Calculated properties

Q: What does PBE0-D3(BJ)/SMD//B3LYP-D4 with 12 explicit outer waters give for the aqueous equilibrium [WOCl(OH)2(H2O)2] ⇌ [WOCl(OH)3(H2O)]⁻ + H⁺ (remark: the same calculation in ωB97M-V/SMD missed its lab check; the method's mean absolute error on like measurements is 2.2 log units)?
A: The acid dissociation constant (pKa) at 25 °C is 2.8.

Task: estimate the r2SCAN-D4/SMD//B3LYP-D4 with no outer waters and a literature proton hydration energy result for the aqueous protolytic equilibrium [Cr(C2HO4)(H2O)4]²⁺ ⇄ [Cr(C2O4)(H2O)4]⁺ + H⁺ (ligand, in any protonation state: oxalate) (remark: the same calculation in ωB97M-V/SMD missed its lab check; the method's mean absolute error on like measurements is 4.0 log units).
Answer: acid dissociation constant (pKa) at 25 °C -9.9

Task: estimate the ωB97M-V/SMD//B3LYP-D4 with 12 explicit outer waters plus a DLPNO-CCSD(T) correction found without them result for the ionization equilibrium [Au(C6H5N3)(H2O)]⁺ ⇌ H⁺ + [Au(C6H4N3)(H2O)] in aqueous media (ligand, in any protonation state: benzotriazole) (remark: the same calculation in ωB97M-V/SMD missed its lab check; the method's mean absolute error on like measurements is 1.9 log units).
Answer: acid dissociation constant (pKa) at 25 °C 2.2

Q: What does r2SCAN-D4/SMD//B3LYP-D4 with no outer waters and a literature proton hydration energy give for the aqueous protolytic equilibrium [Y(C2H4NO2)(H2O)6]²⁺ ⇄ [Y(C2H4NO2)(OH)(H2O)5]⁺ + H⁺ (ligand, in any protonation state: glycinate) (remark: the same calculation in ωB97M-V/SMD missed its lab check; the method's mean absolute error on like measurements is 4.0 log units)?
A: The acid dissociation constant (pKa) at 25 °C is 8.5.